Computed values

Compound  Space group  System  Functional  Remark  Result
tetragonal CuKNa4O2Se  No. 123  +1.5% axial strain in the [001] direction  DFT-r2SCAN  -  minimum optical phonon frequency ω_min at the Γ point (imaginary modes negative) 71.72 cm-1; mean clamped-ion dielectric constant 3.333; direction-averaged n(0) 1.826
Sr2SiO4  Fddd  -  DFT-PBEsol  without LO-TO splitting  highest Γ-point phonon frequency 881 cm-1
tetragonal Pd3Rh2  No. 139  at the lattice parameters of Rh2Ni3  PET-OMat-S (machine-learned potential)  without LO-TO splitting  highest Γ-point phonon frequency 332 cm-1
KGaSe2  C2/c  -  PET-OMAD-S (machine-learned potential)  -  ΔHf -0.9 eV per atom